When Al(CH$_{3}$CH(CH$_{2}$)CH$_{3}$)F$_{2}$(ad) dissociation to AlF$_{2}$(ad) + CH$_{3}$CH(CH$_{2}$)CH$_{3}$(ad) over Al$_{3}$Ta(110) (Al termination) is calculated with harmonic transition-state theory on r2SCAN+rVV10//rev-vdW-DF2 (remark: the same calculation in rev-vdW-DF2 missed its lab check on barriers; an earlier saddle may be higher), the log₁₀ of the forward rate constant k$_{f}$ (s⁻¹) at 200 °C is 1.0, the log₁₀ of the forward rate constant k$_{f}$ (s⁻¹) at 300 °C is 3.0, the log₁₀ of the forward rate constant k$_{f}$ (s⁻¹) at 400 °C is 4.5, the log10 of the reverse rate coefficient in s⁻¹ per surface site at 300 °C, for unit coverages of the reacting species is 10.8 and the common logarithm of the reaction probability per molecule striking the surface from the gas at 300 °C is 0.0.
When gaseous PMe2(iPr) is calculated with PBE0-D3(BJ), the permanent electric dipole moment is 1.34 D, the HOMO eigenvalue is -6.28 eV, the calculated ΔE$_{HOMO}$-LUMO is 6.11 eV, the zero-point energy (ZPE) is 445.0 kJ mol⁻¹, the S°(298 K) is 380 J/(mol K) and the harmonic frequency of the strongest IR band is 3037 1/cm.
When H_i defect in amorphous In-Zn oxide, cation ratio In:Zn = 1:3 is calculated with HISS (remark: a learned potential made the glass; not checked against measurements; some of its traps are shallow in r2SCAN, and may ionise in a larger cell), the standard deviation among sites of the thermodynamic charge transition level (+1/-1) is 0.22 eV, the transition energy E(+1/-1), standard deviation over sites, after any downhill jump in each charge state is 0.21 eV and the SD over sites of the (+1/-1) CTL (hydridic H only at q = -1) is 0.18 eV.
When an O atom (bonded to 4 Zn; 3.52 Å from the defect) at an O vacancy holding one H (charge +1; as H on metal; the missing O was bonded to 1 In and 3 Zn; nearest metals Zn at 1.9 Å, Zn at 2.0 Å, In at 2.4 Å, Zn at 2.8 Å and Zn at 3.1 Å) in amorphous indium zinc oxide with an atomic In:Zn ratio of 1:5 is calculated with r²SCAN (remark: such values missed their lab check; a learned potential made the glass), the ¹⁷O NMR quadrupolar coupling parameter C_Q is -2.80 MHz and the electric field gradient asymmetry parameter is 0.32.